First-principles data

Hf(NH$_{2}$)⁺ + Cl + 2e⁻ channel in electron ionization of gaseous HfCl(NH$_{2}$) by CCSD(T)//ωB97X-D3(BJ) (remark: not checked against measurements; the spin-orbit correction may lower a closed shell slightly too much) -> thermochemical threshold E$_{th}$(0 K) 11.55 eV